Simulation summary

ScVIr6B (F-43m)
functional: DFT (PBE)
ΔE_f: -0.6 eV/atom

Ag2MgHgAs2S6 (P1)
functional: DFT-LDA
ΔE_f: -0.4 eV/atom

quartz-type germanium dioxide
functional: DFT (PBE)
ΔE_f: -1.5 eV/atom
experiment: formation enthalpy -551 kJ/mol (hexagonal, 298 K)

niobium arsenide (NbAs) (I41md)
functional: r2SCAN meta-GGA
ΔE_f: -0.8 eV/atom

CdSnO3 (Cm)
functional: MACE-MPA-0 (machine-learned potential)
ΔE_f: -1.5 eV/atom

Zr2Ni2GeSi3 (Pm)
functional: WC
remark: doubtful: it includes the strain energy of another functional's geometry
ΔE_f: -0.5 eV/atom

In2PSb (P3m1)
functional: DFT (PBEsol)
ΔE_f: -0.1 eV/atom

HfZrO4 (C2/m)
functional: DFT (PBEsol)
remark: doubtful: it includes the strain energy of another functional's geometry
ΔE_f: -3.5 eV/atom

TaWN2 (P-6m2)
functional: DFT (PBE)
ΔE_f: -0.6 eV/atom

Pb3CdSSe3 (R3m)
functional: DFT (PBEsol)
ΔE_f: -0.5 eV/atom

YScAlN3 (Pm)
functional: MACE-MPA-0 (machine-learned potential)
ΔE_f: -1.5 eV/atom

ordered Ba0.5Sr0.5NbO3 (P4/mmm)
functional: WC
remark: doubtful: it includes the strain energy of another functional's geometry
ΔE_f: -3.1 eV/atom